Simulation summary

compound & symmetry & functional & B_0 [GPa] \\
\hline
Pt-Pd compound Pt4Pd & R-3m & DFT (PBE) & 231 \\